KAg3Br4 (Pm-3m, no. 221) was studied in GGA-PBE (remark: doubtful: the cell and its end members may not have kept one structure), where its excess enthalpy over a mechanical mixture of Fm-3m AgBr and Fm-3m KBr equals 63.08 meV atom⁻¹. Within PET-OMAD-S (machine-learned potential), KAgBr2 (P4/mmm) (remark: doubtful: the cell and its end members may not have kept one structure) is found to have an excess enthalpy over a mechanical mixture of Fm-3m AgBr and Fm-3m KBr of 99.56 meV atom⁻¹.